Computed values

| formula | theory | result |
|---|---|---|
| CHCC adsorbate on Ir(100) | rev-vdW-DF2 | net Bader charge on the adsorbate -0.52 e; work function change on adsorption (one adsorbate per 1.19 nm²) -0.34 eV; highest harmonic wavenumber of the adsorbate 3142 cm-1 |
| PF2O adsorbed on Rh(100) | rev-vdW-DF2 | net Bader charge on the adsorbate -0.41 e; work function change on adsorption (one adsorbate per 1.16 nm²) 0.28 eV; highest harmonic wavenumber of the adsorbate 871 cm-1 |